Calculations on the band of the symmetric C-H stretch of CH2 bonded to C and O (the higher in wavenumber of 2 such; one mode per cell) at the reacting site after the step O-HfCl3* + glycol → O-HfCl2(OCH2CH2OH)* + HCl (earlier: HfCl4 binds at O-H and loses Cl as HCl) on α-cristobalite SiO₂(101) with a single-silanol density of 4.9 nm⁻² (slab model with a cell area of 1.6 nm²) with PBEsol (remark: not checked against measurements; another conformer than in r2SCAN+rVV10; the product may have lower forms) yield an infrared intensity (per cell, field normal to the surface) of 5.9 km/mol.